Calculated properties

* hydroxylated (-111) face of monoclinic-phase HfO2 bearing 2.3 terminal and 2.3 bridging OH groups per square nanometer, Mo atom (bonded to 4 N, and to 2 O of the surface) of intact adsorbed Mo(NtBu)2(NMe2)2, coverage 0.57 per nm²: HSE06 ΔSCF on r2SCAN+rVV10 geometries (remark: its lab check passed, but had no case like this; its calibration, in a metal, may not carry over; less sure for a transition metal in a compound) EB(Mo 3d5/2) (adsorbate-free surface E_vac = 0, calibrated to one experimental line) 235.92 eV
* amorphous SiO2 between Mo(110) electrodes with 1.8 more O per nm², Mo atom (bonded to 1 Ti at 2.59 Å, 10 Mo at 2.61 to 3.20 Å and 1 Si at 2.88 Å; bonded to the added Ti; in the electrode's outer plane) at Ti on Si's site (2.5 Å into the amorphous SiO2 from the electrode's outer plane) in a stack: r2SCAN ΔSCF (remark: atoms' shifts narrowly missed their lab check; one small model of the interface; the stack has a lower, rebuilt form; includes a wider rearrangement of the stack) Mo 3d5/2 XPS peak position in binding energy (EF = 0, calibrated to one measured peak) 227.73 eV, Mo 3d core-level shift (CLS) referenced to the mean binding energy within the electrode in the absence of the defect -0.34 eV
* O(2×1)/Mo(110) with threefold-hollow adsorption at θ_O = 0.5, surface Mo atom (bonded to O and 10 Mo, and to N of the adsorbate; 1.1 Å below the adsorbate-free surface's top heavy atom; one of 2 alike) beside reacted Zr(NEtMe)4 (split into C9H24N3Zr (on Mo and O) and C3H8N (on Mo)), coverage 0.55 per nm²: PBEsol ΔSCF on r2SCAN+rVV10 geometries (remark: its lab check passed, but had no case like this; other products may be lower) Mo 3d5/2 core-level binding energy (CLBE, Fermi-level reference, aligned to one measured peak) 227.97 eV, Mo 3d5/2 BE shift from the substrate signal 0.07 eV
* adsorbate-free CoSi2(111) cut to expose an intact Si-Co-Si sandwich layer, Mo atom (bonded to 6 F) of intact adsorbed MoF6, coverage 0.91 per nm²: r2SCAN ΔSCF on r2SCAN+rVV10 geometries (remark: its lab check passed, but had no case like this; partly dissociated, with a bond stretched by over 18%; its calibration, in a metal, may not carry over; at best metastable, as a reacted form is lower; about the mean of a spin-split line; less sure for a transition metal in a compound) Mo 3d5/2 core-level binding energy (CLBE, Fermi-level reference, aligned to one measured peak) 229.25 eV